r2SCAN meta-GGA gives La3Li2Ga2 (C2/m) an average distance from the Li site to its 3 nearest neighbors of 2.880 Å.